Simulation summary

DFT-LDA predicts that a (110) superlattice of perovskite SrTiO3 and BaZrO3 (1 and 1 cation planes in turn, stress-free) (remark: not checked against measurements) has an energy with respect to 0.5 SrTiO<sub>3</sub> + 0.5 BaZrO<sub>3</sub> in their perovskite phases of 158.8 meV per formula unit.